DFT results

PET-OMat-S (machine-learned potential) run on monoclinic In4P3As (Cm) finished: atomic volume = 27 A^3/atom
PBE+D3(BJ) run on Bi3SbTe6 (Pm), +1.5% biaxial strain in the (001) plane finished: atomic volume = 34 A^3/atom
optB88-vdW run on tetragonal Nb2MoRu9 (P4/mmm) (remark: doubtful: it includes the strain energy of another functional's geometry) finished: ΔHf = -0.1 eV per atom
LDA run on WC-type NbN (P-6m2) (remark: doubtful: it includes the strain energy of another functional's geometry) finished: ΔHf = -1.8 eV per atom; vs experiment: NbN (phase not stated): formation enthalpy = -56.2 kcal/mol (298 K)
LDA run on tetragonal YScN2 (I41/amd) finished: atomic volume = 13 A^3/atom
MACE-MPA-0 (machine-learned potential) run on hexagonal Ta3SnSe6 (P63/mcm) finished: ΔHf = -0.7 eV per atom
PBEsol run on orthorhombic Ti3NbCo12 (Cmmm), pressure: 10 GPa finished: atomic volume = 11 A^3/atom
PBE run on hexagonal Ta6ZrSiC4 (P-6m2) finished: atomic volume = 14 A^3/atom
MACE-MPA-0 (machine-learned potential) run on monoclinic Co3Ni3GeSi2 (Pm) finished: atomic volume = 11 A^3/atom
r²SCAN run on TiAgAl (P3m1) finished: lowest zone-center optical phonon frequency (negative if imaginary) = 69.63 1/cm
PBE run on K2ClBr (P4/mmm), at 4.5 GPa finished: static dielectric constant κ = 4
r²SCAN run on KScTi2O6 (Amm2), on the lattice of KScZr2O6 finished: calculated minimum direct band gap = 3.111 eV
EAM (force field) run on rhombohedral NiFe (R-3m) finished: relative energy E_rel (reference: C2/m structure) = -11.79 meV per atom
TPSS run on Ti2CN (Pmmm), Pmmm order finished: DOS within ~0.4 eV of EF = 0.319 states/eV per atom
LDA run on MnZnSe2 (C2/m) finished: maximum spin magnetic moment on a single atom = 4.450 μ_B
PBE run on SrFe2P4O14 (P-1), spins ferromagnetic finished: maximum spin magnetic moment on a single atom = 3.835 μ_B
PBE run on tetragonal BaSrTi2O6 (P4/mmm), -1% strain applied along the [110] axis finished: strain energy = 1.049 meV per atom, applied uniaxial stress (σ > 0 for tension) = -2.480 GPa
PBE+U run on NiSn2O5 (Cmcm) finished: net magnetization = 0.0 μ_B/atom
PET-OMAD-S (machine-learned potential) run on cubic Pd2AuBi (Fm-3m) finished: G_VRH = 21.78 GPa, VRH Young's modulus = 62.10 GPa, elastic stiffness c11 = 149.2 GPa, elastic stiffness c12 = 134.9 GPa, elastic stiffness c44 = 43.99 GPa, ν (Hill average) = 0.426
PBE+D3(BJ) run on KSr2AsCl2 (P-6m2) finished: Debye temperature (elastic) = 221.9 K
MEAM (force field) run on orthorhombic PtNi3 (Pmmm), +1.6% strain applied along the [010] axis finished: atomic volume = 12 A^3/atom
PBE run on tetragonal Ta3Nb4N7 (I4/mmm), -1% biaxial strain parallel to (001) finished: strain perpendicular to the (001) plane = 0.780 %
SevenNet-0 (machine-learned potential) run on monoclinic RbKRe4As4 (C2/m), +1% biaxial strain parallel to (010) (remark: doubtful: it relaxed to a cell whose proportions differ from the given one's by over 8%) finished: strain energy = 0.567 meV per atom, avg. in-plane stress (+ = tension) = 0.349 GPa
PBEsol+D3(BJ) run on AlSe, ultrathin sheet, uniaxially strained by -0.75% along a shortest lattice vector finished: average electron effective mass = 0.34 m₀